Simulation summary

PBE+D3+SOC predicts that a sheet of SnGeSe₄ has a CBM depth below vacuum of 5.4 eV.
DFT (PBEsol) gives a sheet of Pb₂SSe (remark: doubtful) a CBM depth below vacuum of 3.1 eV.
revPBE+D3(BJ) gives the (110) face of beta-cristobalite SiO₂ (space group I-42d, #122) (12.5 Å film) a CBM depth below vacuum of 4.2 eV. Measurements on SiO2 (amorphous) find an electron affinity of 0.9 eV (300 K, approximate).
DFT (PBE) predicts that the (001) surface of rutile TiO2 (space group P42/mnm) (8.9 Å film) has a CBM depth below vacuum of 3.9 eV. In the lab, TiO2 (rutile, P42/mnm) shows an electron affinity of 4 eV (single crystal, derived from Au barrier height, assuming effective mass 9 m0, Au Schottky barrier).
r2SCAN meta-GGA gives a (10-10) film of MgO (about 12 Å thick) a CBM depth below vacuum of 1.8 eV.
DFT (PBEsol) gives the (100) face of tetragonal CuBiOTe (space group P4/nmm, #129) (8.0 Å film) a CBM depth below vacuum of 3.7 eV.
DFT (PBEsol) gives the (100) surface of Sr2MgWO6 (space group I4/m) (8.2 Å film) a CBM depth below vacuum of 3.6 eV.
DFT (PBEsol) predicts that the (010) face of orthorhombic In₂BrI (space group Amm2, #38) (7.0 Å film) has a CBM depth below vacuum of 3.7 eV.
DFT (PBEsol) gives the (11-20) surface of InAlAsSb (space group R3m) (8.8 Å film) a CBM depth below vacuum of 4.1 eV.
DFT-LDA predicts that the (010) face of orthorhombic In₃P₂As (space group Imm2, #44) (12.6 Å film) has a CBM depth below vacuum of 4.5 eV.
r2SCAN meta-GGA predicts that the (11-20) face of hexagonal CdTe (13.8 Å film) has a CBM depth below vacuum of 3.8 eV. As measured, CdTe (cubic, F-43m) has an electron affinity of 4.4 eV.
HSEsol gives the (010) face of monoclinic Ge₅SSe₂Te₂ (space group Cm, #8) (4.0 Å film) a CBM depth below vacuum of 3.5 eV.
HSE06 hybrid DFT gives a sheet of monoclinic InSb₃Se₂Te₄ (space group Pm, #6) (2 layers) (remark: doubtful) a CBM depth below vacuum of 4.4 eV.
DFT-LDA gives the (11-20) face of trigonal AlBN₂ (space group P3m1, #156) (5.7 Å film) a CBM depth below vacuum of 3.0 eV.
rev-vdW-DF2 predicts that a sheet of hexagonal In₂SbCl (space group P-6m2, #187) (1 layer) has a CBM depth below vacuum of 3.9 eV.
DFT-LDA predicts that a (11-20) film of CdZnO2 (about 8 Å thick (on the ordered crystal's own axes)) has a CBM depth below vacuum of 5.4 eV.